Simulation summary

* aqueous species Ca(NO3)(H2O)6⁺, distorted dodecahedral, singlet, ligand bound by 2 O; ligand, in any protonation state: nitrate: B3LYP-D4/C-PCM with no outer waters bond length r(O-H) at the H bearing the most positive charge 0.970 angstrom, zero-point vibrational energy 412.6 kJ mol⁻¹, calcium coordination number (CN) 8
* aqueous-phase [Co(CH2N5)(OH)(H2O)3], trigonal bipyramidal, quartet, ligand bound by 1 ring N; ligand, in any protonation state: 5-aminotetrazolate: B3LYP-D4/C-PCM with no outer waters bond length r(O-H) at the H bearing the most positive charge 0.971 angstrom, zero-point vibrational energy 367.8 kJ mol⁻¹, cobalt coordination number (CN) 5
* aqueous-phase [PtCl(OH)3(H2O)2], singlet state, octahedral geometry: B3LYP-D4/C-PCM with no outer waters bond length r(O-H) at the H bearing the most positive charge 0.975 angstrom, zero-point vibrational energy 245.1 kJ mol⁻¹, platinum coordination number (CN) 6
* aqueous species Fe(NH2OH)(OH)(H2O)4⁺, octahedral, quintet, ligand bound by 1 amine N, protonated at O on N; ligand, in any protonation state: hydroxylamine: B3LYP-D4/C-PCM with no outer waters bond length r(O-H) at the H bearing the most positive charge 0.971 angstrom, zero-point vibrational energy 397.2 kJ mol⁻¹, iron coordination number (CN) 6
* aqueous species CuO(H2O)4⁺, square pyramidal, triplet: B3LYP-D4/C-PCM with no outer waters bond length r(O-H) at the H bearing the most positive charge 0.972 angstrom, zero-point vibrational energy 261.7 kJ mol⁻¹, copper coordination number (CN) 5
* aqueous-phase [Cu(NO3)(OH)(H2O)3], square pyramidal, doublet, ligand bound by 1 O; ligand, in any protonation state: nitrate: B3LYP-D4/C-PCM with no outer waters bond length r(O-H) at the H bearing the most positive charge 0.972 angstrom, zero-point vibrational energy 266.7 kJ mol⁻¹, copper coordination number (CN) 5
* aqueous-phase [Fe(C2O4)(OH)(H2O)3], octahedral, sextet, ligand bound by 2 carboxyl O; ligand, in any protonation state: oxalate: B3LYP-D4/C-PCM with no outer waters bond length r(O-H) at the H bearing the most positive charge 0.972 angstrom, zero-point vibrational energy 294.3 kJ mol⁻¹, iron coordination number (CN) 6
* aqueous-phase [Ni(C4H4O4)(H2O)5], octahedral, triplet, ligand bound by 1 carboxyl O; ligand, in any protonation state: succinate: B3LYP-D4/C-PCM with no outer waters bond length r(O-H) at the H bearing the most positive charge 0.971 angstrom, zero-point vibrational energy 545.1 kJ mol⁻¹, nickel coordination number (CN) 6
* aqueous [Ni(CH2N5)(OH)(H2O)4], octahedral, triplet, ligand bound by 1 ring N; ligand, in any protonation state: 5-aminotetrazolate: B3LYP-D4/C-PCM with no outer waters bond length r(O-H) at the H bearing the most positive charge 0.971 angstrom, zero-point vibrational energy 432.1 kJ mol⁻¹, nickel coordination number (CN) 6
* aqueous [Ti(C5H7NO4)(OH)2(H2O)], distorted octahedral, singlet, ligand bound by 1 amine N and 2 carboxyl O; ligand, in any protonation state: L-glutamate: B3LYP-D4/C-PCM with no outer waters bond length r(O-H) at the H bearing the most positive charge 0.971 angstrom, zero-point vibrational energy 479.1 kJ mol⁻¹, titanium coordination number (CN) 6
* aqueous [SiF3(OH)3]²⁻, octahedral, singlet: B3LYP-D4/C-PCM with no outer waters bond length r(O-H) at the H bearing the most positive charge 0.966 angstrom, zero-point vibrational energy 128.2 kJ mol⁻¹, silicon coordination number (CN) 6
* aqueous [CeCl2(H2O)7]⁺, capped square antiprismatic, doublet: B3LYP-D4/C-PCM with no outer waters bond length r(O-H) at the H bearing the most positive charge 0.971 angstrom, zero-point vibrational energy 442.4 kJ mol⁻¹, cerium coordination number (CN) 9
* aqueous species MoO3(H2SiO4)²⁻, tetrahedral, singlet, ligand bound by 1 O, protonated at O ×2; ligand, in any protonation state: silicate: B3LYP-D4/C-PCM with no outer waters bond length r(O-H) at the H bearing the most positive charge 0.968 angstrom, zero-point vibrational energy 115.5 kJ mol⁻¹, molybdenum coordination number (CN) 4
* aqueous [Ru(P2O7)(H2O)4]⁻, octahedral, doublet, ligand bound by 2 phosphoryl O; ligand, in any protonation state: pyrophosphate: B3LYP-D4/C-PCM with no outer waters bond length r(O-H) at the H bearing the most positive charge 0.973 angstrom, zero-point vibrational energy 350.3 kJ mol⁻¹, ruthenium coordination number (CN) 6
* aqueous-phase [MoCl3(H2O)3], octahedral, S = 3/2: B3LYP-D4/C-PCM with no outer waters bond length r(O-H) at the H bearing the most positive charge 0.973 angstrom, zero-point vibrational energy 202.8 kJ mol⁻¹, molybdenum coordination number (CN) 6
* Co(OH)(H2O)5²⁺ (aq), singlet state, octahedral geometry: B3LYP-D4/C-PCM with no outer waters bond length r(O-H) at the H bearing the most positive charge 0.975 angstrom, zero-point vibrational energy 376.0 kJ mol⁻¹, cobalt coordination number (CN) 6
* aqueous-phase [TiBr(OH)3(H2O)2], distorted coordination octahedron, total spin 0: B3LYP-D4/C-PCM with no outer waters bond length r(O-H) at the H bearing the most positive charge 0.972 angstrom, zero-point vibrational energy 228.1 kJ mol⁻¹, titanium coordination number (CN) 6
* [Ga(C2H3N3)(H2O)5]³⁺ in aqueous solution, octahedral, singlet, ligand bound by 1 ring N, protonated at ring N; ligand, in any protonation state: 1,2,4-triazole: B3LYP-D4/C-PCM with no outer waters bond length r(O-H) at the H bearing the most positive charge 0.974 angstrom, zero-point vibrational energy 498.6 kJ mol⁻¹, gallium coordination number (CN) 6
* [MoO3(C2H3O2)(C2H4O2)]⁻(aq), distorted octahedral, singlet, ligand bound by 3 carboxyl O, protonated at carboxyl O; ligand, in any protonation state: acetate: B3LYP-D4/C-PCM with no outer waters bond length r(O-H) at the H bearing the most positive charge 1.021 angstrom, zero-point vibrational energy 319.8 kJ mol⁻¹, molybdenum coordination number (CN) 6
* aqueous species Cd(C2H2N3)(H2O)5⁺, octahedral, singlet, ligand bound by 1 ring N; ligand, in any protonation state: 1,2,4-triazole: B3LYP-D4/C-PCM with no outer waters bond length r(O-H) at the H bearing the most positive charge 0.971 angstrom, zero-point vibrational energy 442.8 kJ mol⁻¹, cadmium coordination number (CN) 6
* Ru(NH3)5(OH)²⁺ (aq), oct., spin mult. 2: B3LYP-D4/C-PCM with no outer waters bond length r(O-H) at the H bearing the most positive charge 0.971 angstrom, zero-point vibrational energy 549.6 kJ mol⁻¹, ruthenium coordination number (CN) 6
* aqueous species CuBr(H2O)4⁺, square pyramidal, doublet: B3LYP-D4/C-PCM with no outer waters bond length r(O-H) at the H bearing the most positive charge 0.974 angstrom, zero-point vibrational energy 260.3 kJ mol⁻¹, copper coordination number (CN) 5
* aqueous species GeF(OH)5²⁻, singlet state, octahedral geometry: B3LYP-D4/C-PCM with no outer waters bond length r(O-H) at the H bearing the most positive charge 0.968 angstrom, zero-point vibrational energy 177.9 kJ mol⁻¹, germanium coordination number (CN) 6
* [TeOF4(OH)]⁻(aq), singlet state, octahedral geometry: B3LYP-D4/C-PCM with no outer waters bond length r(O-H) at the H bearing the most positive charge 0.977 angstrom, zero-point vibrational energy 64.1 kJ mol⁻¹, tellurium coordination number (CN) 6
* Co(C6H4N3)(H2O)5²⁺ (aq), octahedral, quintet, ligand bound by 1 ring N; ligand, in any protonation state: benzotriazole: B3LYP-D4/C-PCM with no outer waters (remark: a ligand is largely a radical, so the oxidation state is only formal) bond length r(O-H) at the H bearing the most positive charge 0.971 angstrom, zero-point vibrational energy 567.7 kJ mol⁻¹, cobalt coordination number (CN) 6
* aqueous [Cu(NH3)3(OH)]⁺, square planar, doublet: B3LYP-D4/C-PCM with no outer waters bond length r(O-H) at the H bearing the most positive charge 0.968 angstrom, zero-point vibrational energy 334.9 kJ mol⁻¹, copper coordination number (CN) 4
* Bi(NH3)(OH)(H2O)5²⁺ (aq), distorted pentagonal bipyramidal, singlet: B3LYP-D4/C-PCM with no outer waters bond length r(O-H) at the H bearing the most positive charge 0.972 angstrom, zero-point vibrational energy 445.7 kJ mol⁻¹, bismuth coordination number (CN) 7
* aqueous [CrF(OH)2(H2O)3], octahedral, quartet: B3LYP-D4/C-PCM with no outer waters bond length r(O-H) at the H bearing the most positive charge 0.972 angstrom, zero-point vibrational energy 267.5 kJ mol⁻¹, chromium coordination number (CN) 6
* aqueous [Ti(SO3)(OH)2(H2O)2], distorted octahedral, singlet, ligand bound by 2 O; ligand, in any protonation state: sulfite: B3LYP-D4/C-PCM with no outer waters bond length r(O-H) at the H bearing the most positive charge 0.972 angstrom, zero-point vibrational energy 229.1 kJ mol⁻¹, titanium coordination number (CN) 6
* [NbO(OH)4(H2O)]⁻(aq), distorted coordination octahedron, total spin 0: B3LYP-D4/C-PCM with no outer waters bond length r(O-H) at the H bearing the most positive charge 0.970 angstrom, zero-point vibrational energy 200.4 kJ mol⁻¹, niobium coordination number (CN) 6
* aqueous [Ti(OH)4(H2O)2], distorted octahedral, singlet: B3LYP-D4/C-PCM with no outer waters bond length r(O-H) at the H bearing the most positive charge 0.970 angstrom, zero-point vibrational energy 260.5 kJ mol⁻¹, titanium coordination number (CN) 6
* aqueous-phase [Zn(C6H4O2)(H2O)4], octahedral, singlet, ligand bound by 2 phenolic O; ligand, in any protonation state: catecholate: B3LYP-D4/C-PCM with no outer waters bond length r(O-H) at the H bearing the most positive charge 0.971 angstrom, zero-point vibrational energy 478.4 kJ mol⁻¹, zinc coordination number (CN) 6